Computed values

Q: What does HSE12s give for a (111) slab of Sc6Si2C (space group No. 225) (film 15.0 angstroms in thickness)?
A: The work function is 3.8 eV.

Q: What does GGA-PBEsol give for Y2AuCu4Ga3 (space group No. 115)?
A: The density of electronic states g(E) within roughly 0.4 eV on either side of the Fermi level is 0.532 states/eV per atom.

Q: What does rVV10 give for BaPb2C2O6F2 (space group No. 166)?
A: The E_f is -2.1 eV/atom.

Q: What does r²SCAN give for the (110) surface of MoPd8 (space group I4/mmm) (11.6 Å film)?
A: The work function is 4.8 eV.

Task: estimate the PBEsol+U result for a neutral vacant Ti site (6-fold site) in HfTi2VO8 (space group No. 8) (36-atom supercell).
Answer: M_tot per cell 1 Bohr magnetons and largest local spin magnetic moment μ_spin 0.801 Bohr magnetons

Q: What does r2SCAN+SOC give for a (100) slab of ScTa2Ru (space group No. 71) (film 9.5 angstroms in thickness)?
A: The density of electronic states g(E) within roughly 0.2 eV on either side of the Fermi level is 1.011 states/eV per atom.

Q: What does r2SCAN+rVV10 give for Mo replacing Te (site 3 of 5) in In7Te10 (space group No. 155) (substituted fraction x = 1/20)?
A: The calculated largest gap near EF is 1.015 eV and the calculated electronic gap between occupied and empty levels is 1.015 eV.

Q: What does r²SCAN give for a (100) slab of HfZrTa2Si2 (space group No. 107) (film 3.8 angstroms in thickness)?
A: The mean nearest-neighbor separation is 2.625 Å, the height difference between the highest and lowest nuclei in the film is 1.987 Å and the minimum interatomic distance is 2.607 Å.

Q: What does HSE give for Mn replacing Rh in CrRh2Se4 (space group No. 2) (substituted fraction x = 1/8)?
A: The density of electronic states g(E) within roughly 0.4 eV on either side of the Fermi level is 0.137 states/eV per atom, the spin polarisation in the vicinity of the Fermi level is 0.86 %, the M_tot per cell is 5.041 Bohr magnetons and the largest local spin magnetic moment μ_spin is 4.405 Bohr magnetons.

Task: estimate the r2SCAN+SOC result for a neutral Ti-on-In antisite defect in Ti3In (space group No. 223) (32-atom supercell).
Answer: density of electronic states g(E) within roughly 0.4 eV on either side of the Fermi level 1.296 states/eV per atom

Task: estimate the LDA result for a (100) slab of ScNiSn (space group No. 62) (film 9.9 angstroms in thickness) (remark: doubtful: it includes the strain energy of another functional's geometry).
Answer: surface energy σ 1.9 J m-2

Q: What does PBE0 give for a neutral In-on-Sb antisite defect (next to 2 Ga and 2 In) in InGaAsSb (space group No. 8) (36-atom supercell)?
A: The calculated largest gap near EF is 0.700 eV and the calculated electronic gap between occupied and empty levels is 0.700 eV.

Q: What does HISS give for a (100) slab of Cs2OsO2Cl4 (space group No. 139) (film 14.4 angstroms in thickness)?
A: The calculated minimum vertical band gap is 4.012 eV.

Q: What does HSE give for the (110) surface of Y3Cu (space group P4/mmm) (12.2 Å film)?
A: The work function is 2.9 eV.

Task: estimate the SOGGA11 result for S replacing Te (next to 4 Hg) in CdHgSeTe (space group No. 115) (substituted fraction x = 1/8).
Answer: calculated largest gap near EF 0.642 eV and calculated electronic gap between occupied and empty levels 0.642 eV

Task: estimate the r²SCAN result for a (001) slab of V2Al3 (space group No. 213) (film 11.6 angstroms in thickness).
Answer: density of electronic states g(E) within roughly 0.2 eV on either side of the Fermi level 0.692 states/eV per atom

Task: estimate the HSE result for a neutral vacant vanadium site (site 2 of 3) in HfV3O8 (space group No. 8) (36-atom supercell, referenced to the pure elements) (remark: doubtful: it includes the strain energy of another functional's geometry).
Answer: energy of formation 5.7 eV

Q: What does vdW-DF2 give for a (11-20) slab of BaCa2Br6 (space group No. 162) (film 11.0 angstroms in thickness)?
A: The EA is 3.3 eV.

Task: estimate the GGA-PBEsol result for LuCr4Al8 (space group No. 139).
Answer: density of electronic states g(E) within roughly 0.4 eV on either side of the Fermi level 0.745 states/eV per atom

Q: What does vdW-DF2 give for the (110) surface of MgSc3Ru2 (space group P4/mmm) (9.1 Å film) (remark: doubtful: it includes the strain energy of another functional's geometry)?
A: The surface energy σ is 1.4 J m-2.

Task: estimate the GGA-PBEsol result for a (100) surface slab of Zr2Nb (t ≈ 8 Å, outermost Nb atoms replaced with Mo).
Answer: density of electronic states g(E) within roughly 0.2 eV on either side of the Fermi level 1.247 states/eV per atom

Q: What does r²SCAN give for Ag2CuIn4 (space group No. 12)?
A: The minimum interatomic distance is 2.643 Å.

Task: estimate the LDA result for P substituting for Se (site 5 of 7) in V2Sn2SSe7 (space group Cm) (14.3% P).
Answer: density of electronic states g(E) within roughly 0.4 eV on either side of the Fermi level 0.657 states/eV per atom, spin polarisation in the vicinity of the Fermi level 17.18 %, M_tot per cell 1.053 Bohr magnetons and largest local spin magnetic moment μ_spin 1.079 Bohr magnetons

Q: What does MACE-MPA-0 (machine-learned potential) give for HfBC (space group No. 187) (remark: doubtful: it relaxed to a cell whose proportions differ from the given one's by over 8%)?
A: The average volume per atom is 9 A^3/atom.